Computed values

substitutional Cl at the O site in amorphous Ga₂O₃ (at the oxygen site whose three bonds to gallium measured 1.81, 1.87 and 1.92 Å before defect formation) was studied in HSE06 (relaxed in HSE06) (remark: a learned potential made the glass; not checked against measurements; one site in one model), where its reaction energy of filling the O vacancy (negative if favourable) (from ½Cl2, charge 0 when empty and +1 when filled, Fermi level at the conduction band minimum) equals 0.71 eV and its reaction energy of filling the O vacancy (negative if favourable) (from ½Cl2, charge +2 when empty and +1 when filled, Fermi level at the conduction band minimum) equals -0.49 eV.

fluorine substituting for oxygen in amorphous indium gallium zinc oxide (In:Ga:Zn = 1:2:1) (parent site O, CN = 3: Ga (1.85 Å), Zn (1.94 Å), In (2.27 Å)) was studied in HSE06 (relaxed in HSE06) (remark: a learned potential made the glass; not checked against measurements; one site in one model), where its reaction energy of filling the O vacancy (negative if favourable) (from ½F2, charge 0 when empty and +1 when filled, Fermi level at the conduction band minimum) equals -4.30 eV and its reaction energy of filling the O vacancy (negative if favourable) (from ½F2, charge +2 when empty and +1 when filled, Fermi level at the conduction band minimum) equals -5.53 eV.

Cl on O's site in amorphous InGaZnO4 (at an O site originally bonded to Ga at 1.89 Å, Ga at 1.89 Å, In at 2.20 Å) was studied in HSE06 (relaxed in HSE06) (remark: a learned potential made the glass; not checked against measurements; one site in one model), where its reaction energy of filling the O vacancy (negative if favourable) (from ½Cl2, charge 0 when empty and +1 when filled, Fermi level at the conduction band minimum) equals -1.53 eV and its reaction energy of filling the O vacancy (negative if favourable) (from ½Cl2, charge +2 when empty and +1 when filled, Fermi level at the conduction band minimum) equals -0.83 eV.

Within r2SCAN, substitutional F on the O site in amorphous In-Ga-O (In:Ga = 1:5) (3-fold O site, pre-defect distances 1.87/1.89 Å to Ga and 2.13 Å to In) (remark: a learned potential made the glass; not checked against measurements; one site in one model) is found to have a reaction energy of filling the O vacancy (negative if favourable) (from ½F2, charge 0 when empty and +1 when filled, Fermi level at the conduction band minimum) of -4.76 eV.

substitutional Cl on the O site in amorphous In-Zn-O (In:Zn = 2:1) (on the site of a host O formerly bound to In (2.05 Å), In (2.10 Å), In (2.20 Å) and In (2.34 Å)) was studied in HSE06 (relaxed in HSE06) (remark: a learned potential made the glass; not checked against measurements; one site in one model; includes a lasting rearrangement of the glass), where its reaction energy of filling the O vacancy (negative if favourable) (from ½Cl2, charge 0 when empty and +1 when filled, Fermi level at the conduction band minimum) equals -2.00 eV and its reaction energy of filling the O vacancy (negative if favourable) (from ½Cl2, charge +2 when empty and +1 when filled, Fermi level at the conduction band minimum) equals -0.44 eV.

chlorine substituting for oxygen in amorphous indium gallium zinc oxide (In:Ga:Zn = 3:2:1) (site average) was studied in HSE06 (remark: a learned potential made the glass; not checked against measurements), where its reaction energy of filling the O vacancy (negative if favourable) (from ½Cl2, charge 0 when empty and +1 when filled, Fermi level at the conduction band minimum) equals -1.86 eV and its reaction energy of filling the O vacancy (negative if favourable) (from ½Cl2, charge +2 when empty and +1 when filled, Fermi level at the conduction band minimum) equals -1.72 eV.

substitutional N on the O site in amorphous In-Ga-O (In:Ga = 3:1) (on the site of a host O formerly bound to In (2.15 Å), In (2.16 Å), In (2.17 Å) and In (2.21 Å)) was studied in HSE06 (relaxed in HSE06) (remark: a learned potential made the glass; not checked against measurements, and a related check on crystals missed; one site in one model), where its reaction energy of filling the O vacancy (negative if favourable) (from ½N2, charge 0 when empty and -1 when filled, Fermi level at the conduction band minimum) equals -0.18 eV.

Within HISS, chlorine substituting for oxygen in amorphous indium gallium zinc oxide (In:Ga:Zn = 2:3:1) (site average) (remark: a learned potential made the glass; not checked against measurements; the sites that gave a value needn't be typical) is found to have a reaction energy of filling the O vacancy (negative if favourable) (from ½Cl2, charge 0 when empty and +1 when filled, Fermi level at the conduction band minimum) of -1.27 eV and a reaction energy of filling the O vacancy (negative if favourable) (from ½Cl2, charge +2 when empty and +1 when filled, Fermi level at the conduction band minimum) of -2.41 eV.